Simulation summary

Task: estimate the rVV10 result for trigonal Cl1 Hf4 Pd4 Te15 [P3m1].
Answer: density of states within about 0.4 eV of the Fermi energy 0.445 states/eV per atom

Q: What does r²SCAN give for the point defect Na(La) in rhombohedral perovskite LaCuO3 (1/8 substitution)?
A: The substitutional energy is 7.5 eV.

Q: What does r²SCAN give for the point defect Sc(Fe) (next to 4 Al and 4 Fe) in D03 triiron aluminide (1/24 substitution)?
A: The density of states within about 0.4 eV of the Fermi energy is 0.692 states/eV per atom, the spin polarization around the Fermi energy is -49.90 %, the net magnetic moment of the simulation cell (spin only) is 56.1 μ_B and the maximum spin magnetic moment on a single atom is 2.789 μ_B.

Task: estimate the HSE result for the (001) surface of InTeS [P21/c] (13.2 Å film).
Answer: ionization energy 5.8 eV

Task: estimate the OFR2 result for a neutral F vacancy (site 2 of 4) in GaF3 [Cmcm] (24-atom cell).
Answer: net magnetic moment of the simulation cell (spin only) 1 μ_B and maximum spin magnetic moment on a single atom 0.165 μ_B

Q: What does GW (G0W0 from r²SCAN) give for the point defect S(O) (site 3 of 4) in monoclinic Be2 La2 O5 [C2/c] (1/20 substitution)?
A: The computed maximum bandgap in the neighbourhood of the Fermi energy is 6.164 eV and the computed gap between the highest occupied and lowest unoccupied levels is 6.164 eV.

Q: What does GGA-PBEsol give for the (100) surface of UAl4 [Imma] (4.3 Å film) (remark: not the ground state)?
A: The mean nearest-neighbour (NN) spacing is 2.787 Å, the film thickness measured between the outermost atomic centers is 2.445 Å and the shortest interatomic contact is 2.719 Å.

Task: estimate the r²SCAN result for the (001) surface of KZrF5 [Immm] (9.1 Å film).
Answer: computed minimum vertical band gap 6.698 eV

Q: What does GAM give for the (110) surface of tetragonal Cu2 Pd3 W1 [P4/mmm] (3.9 Å thick film) (remark: doubtful: it includes the strain energy of another functional's geometry)?
A: The γ_surf is 1.7 J m-2.

Q: What does optPBE-vdW give for the (100) surface of orthorhombic Ge1 Si2 Ti2 V1 [Cmmm] (10.6 Å thick film)?
A: The density of states within about 0.2 eV of the Fermi energy is 0.673 states/eV per atom.

Task: estimate the r²SCAN+SOC result for the (10-10) surface of Pd6Ge2Sb [P-62m] (18.5 Å film).
Answer: work function Φ 4.6 eV

Task: estimate the r²SCAN result for the neutral point defect S(i) in monoclinic Ag1 Cd1 K1 S2 [P2/c] (30 atoms per supercell, pure elements as reference).
Answer: formation energy E_f 0.7 eV